Simulation summary

the reaction [Zn(H2O)6]²⁺ + C3H4N2 ⇌ [Zn(C3H4N2)(H2O)5]²⁺ + H2O in aqueous solution (ligand, in any protonation state: imidazole) was studied in DLPNO-CCSD(T)/CBS//B3LYP-D4 plus ωB97M-V/SMD solvation with no outer waters (remark: the same calculation in ωB97M-V/SMD missed its lab check; the method's mean absolute error on like measurements is 9.5 log units), where its log10 of the binding constant at 25 °C equals 3.0.
Within ωB97M-V/SMD//B3LYP-D4 with 12 explicit outer waters, the reaction [Ni(H2O)6]²⁺ + C3H3NS ⇌ [Ni(C3H3NS)(H2O)5]²⁺ + H2O in aqueous solution (ligand, in any protonation state: thiazole) (remark: this method missed its lab check; the method's mean absolute error on like measurements is 1.8 log units) is found to have a log10 of the binding constant at 25 °C of 5.8 and a standard Gibbs energy of reaction at 25 °C of -33.2 kJ/mol.